Simulation summary

BaCaCdAs2 (Cmc21) by hybrid DFT (HSE06) → ΔE_f -1.13 eV per atom
InSb2Te4 (No. 166), 2D form, 1 layer by MACE-MPA-0 (machine-learned potential) (remark: doubtful: it includes the strain energy of another functional's geometry) → ΔE_f -0.20 eV per atom
Sb2Se3S (Cm) by rVV10 → ΔE_f -0.24 eV per atom
NbW3Ni4Ge4 (No. 6) by DFT (r2SCAN) → ΔE_f -0.15 eV per atom